Computed values

NiO, sheet, -1.2% uniaxial strain in its plane, at right angles to a shortest lattice vector by PBEsol => near-Fermi-level density of states (DOS, window half-width ≈ 0.2 eV) 0.719 states/eV per atom, degree of spin polarisation around EF -35.21 %, maximum site-projected spin moment 0.826 μ_B, energy relative to the unstrained structure 2.207 meV per atom, 2D uniaxial stress σ (positive in tension) -1.419 N/m
W3Zr2N5 in I4/mmm, at the lattice parameters of Zr2Nb3N5 by PBEsol => near-Fermi-level density of states (DOS, window half-width ≈ 0.2 eV) 0.586 states/eV per atom
Fe3MnB4 in Pm, biaxial ε∥ = +2%, (001) plane by PBEsol => near-Fermi-level density of states (DOS, window half-width ≈ 0.2 eV) 0.621 states/eV per atom, degree of spin polarisation around EF -69.66 %, maximum site-projected spin moment 1.581 μ_B, energy relative to the unstrained structure 8.904 meV per atom, half-trace of the in-plane stress tensor (compression negative) 8.950 GPa
Mo3TaAs4 in P-6m2, uniaxial [0001] strain of +1% by PBE => near-Fermi-level density of states (DOS, window half-width ≈ 0.2 eV) 0.404 states/eV per atom, energy relative to the unstrained structure 1.279 meV per atom, axial stress under uniaxial loading (tensile positive) 2.509 GPa
SnSi3Ge4 in Cm, +1.5% (100) biaxial strain, out-of-plane dimension fixed by PBEsol => near-Fermi-level density of states (DOS, window half-width ≈ 0.2 eV) 0.050 states/eV per atom, energy relative to the unstrained structure 5.420 meV per atom, half-trace of the in-plane stress tensor (compression negative) 2.486 GPa
InNi2Sb in Immm, under an applied pressure of 6 GPa by RPBE => near-Fermi-level density of states (DOS, window half-width ≈ 0.2 eV) 0.526 states/eV per atom, Fermi velocity averaged over the Fermi surface 4.570 10⁵ m/s
Nb3MoCrN5 in P3m1 by LDA => near-Fermi-level density of states (DOS, window half-width ≈ 0.2 eV) 0.446 states/eV per atom
palladium difluoride in I41/amd by PBE => near-Fermi-level density of states (DOS, window half-width ≈ 0.2 eV) 0.707 states/eV per atom